Computed values

crystal; space group; system; functional; remark; result; measured
PuAl4; I4/mmm; -; r2SCAN; -; "largest atomic moment 5.29 μB; magnetisation 0.00 T; size of the spin polarisation at Fermi level 0.0 %; lead of parallel spins over the best other order -52 meV per magnetic atom"; -
BaTa2O6; P4/mmm; -; HSE06; -; calculated band gap 3.67 eV; BaTa2O6 (orthorhombic): band gap 4.1 eV
ScTaN2; P63/mmc; -; r2SCAN; -; formation energy -1.87 eV/atom; -
Zr6Au2O; I4/mmm; -; r2SCAN; -; magnetic moment 0.00 μB/atom; -
GaAs with 2×10¹⁶ cm⁻³ Hg at +0.6% strain; -; -; VASP (r2SCAN); the next with an even envelope; splitting to the next level 24.7 meV; -
YCuTe2; P3m1; -; r2SCAN; -; "density 6.00 g/cm³; energy above competing phases 30 meV/atom; cohesive energy 4.20 eV/atom"; -
HfTiSe(001); P4/nmm; -; r2SCAN+rVV10; -; surface energy 0.31 J/m2; -
Y3BiO4Br4; Pmm2; -; r2SCAN; -; "density 5.59 g/cm³; energy above competing phases -5 meV/atom; cohesive energy 5.34 eV/atom"; -
Na4Ru(NO2)6·H2O; C2/c; -; r2SCAN; -; magnetic moment 0.00 μB/atom; -
BaTh3Au2Ge4; R-3m; -; r2SCAN; -; formation energy -0.85 eV/atom; -
CsLaPt4(0001); P3m1; -; r2SCAN+rVV10; -; surface energy 0.06 J/m2; -
Tb3Ni4Cd2(001); Immm; -; PET-MAD, on structures that it relaxed and DFT didn't; on (001), nearest to Cd; "barrier to splitting gaseous H2 by a learned potential, which relaxed the structures 0.43 eV; transition-state energy for splitting H2 by a learned potential, which relaxed the structures 0.43 eV; energy of H2's fragments side by side by a learned potential, which relaxed the structures -0.65 eV"; -
OV (q = 0) in cubic (3C) SiC; -; -; VASP (PBE, k-mesh); -; Stark dipole along z -1.16 D; -
VCoNi2; Cmcm; -; r2SCAN; -; "largest atomic moment 1.36 μB; magnetisation 0.00 T; size of the spin polarisation at Fermi level 0.0 %"; -
AlInAs2/GaInAs2 (cation first, ε = +0.5% in GaInAs2); -; -; HSE06 with PBE spin-orbit shift and PBE potential alignment; positive if it keeps its carrier in the second material; "valence band offset 0.215 eV; conduction band offset 0.596 eV"; -
BaNiP; Pnma; compare: structure; LDA; -; "volume in LDA 21.30 Å³ per atom; formation energy in LDA -0.924 eV per atom"; -